Within DFT (PBEsol), a Cd$_{\mathrm{In}}$ center in U-Ir-In compound U$_{2}$Ir$_{2}$In (P4/mbm) (1 in 6) is found to have a substitution energy of 0.54 eV.
The (110) face of Ti-Nb compound Ti$_{4}$Nb$_{3}$ (I4/mmm) (4.6 Å film) was studied in DFT (r2SCAN), where its surface energy equals 1.99 J/m2.